First-principles data

Crystal	Symmetry	Case	Method	Remark	Isotropic ¹³C hyperfine coupling a [MHz]	Axial ¹³C hyperfine coupling b (A∥ = a + 2b) [MHz]	Net spin on the atom (in its Voronoi cell) [electrons]
4H-carborundum	P6₃mc, hexagonal	complex of a titanium-on-silicon substitution and a phosphorus-on-carbon substitution (Ti(Si)–P(C)), 4H polytype, charge 0, spin 1/2, on the quasi-cubic site of C and the quasi-cubic site of Si, about Cs symmetry, nucleus: C with 3 Si at 1.83 to 1.86 Å and 1 Ti at 1.97 Å, 1.97 Å from the atom with the most spin	PBEsol on HSE06 geometries	not fully relaxed	-6.86	0.59	-0.002
diamond (carbon)	-	complex of boron at a substitutional site and boron at a substitutional site (B(C)–B(C)), charge -1, spin 1/2, about D3d symmetry, nucleus: C with 3 C at 1.53 to 1.54 Å and 1 B at 1.56 Å, 1.56 Å from the atom with the most spin, mean of 6 alike	DD-PBE0 on HSE06 geometries	-	2.04	3.16	0.019